Computed values

We ran rev-vdW-DF2 with HSE06 band edges on a Cu_{i} center in ordered In0.5Al0.5P (space group P-4m2, No. 115) (with the pure elements as reservoirs) (remark: a lower state may be missing; not checked against measurements) and found that its formation energy with Fermi level in mid gap is 1.19 eV and its most stable charge with Fermi level in mid gap is 1 e.